Calculated properties

WMo$_{2}$Se$_{6}$ (Cm), under 0.5 GPa pressure by HSE06+D3 (remark: without LO-TO splitting) => highest-frequency Γ mode without LO–TO splitting 363 cm-1
ScInAu$_{2}$Se$_{3}$S (P1) by r2SCAN => theoretical min. direct gap 1.460 eV
Cu$_{3}$Mg$_{2}$S$_{4}$Te (R3m), uniaxially strained by +3% along [0001] by HSE06 => mean atomic volume 21.4 Å³/atom
PdFe$_{4}$Ta (F$\bar{4}$3m) by r2SCAN => ΔE$_{f}$ -0.08 eV/atom
W$_{5}$Nb$_{2}$ (R$\bar{3}$m) by AM05 => density of states N(E) averaged over approximately E$_{F}$ ± 0.2 eV 0.387 states/eV per atom
ordered Mg$_{0.25}$Cd$_{0.75}$S$_{0.5}$Te$_{0.5}$ (Fmm2) by HISS+SOC => theoretical min. direct gap 1.806 eV
CuLa$_{3}$N (P4/mmm) by r2SCAN => mean atomic volume 23.6 Å³/atom
zincblende AlP (F$\bar{4}$3m), +1% biaxial strain parallel to (110) by OFR2 => elastic strain energy 2.140 meV atom⁻¹, average in-plane stress (tensile positive) 1.803 GPa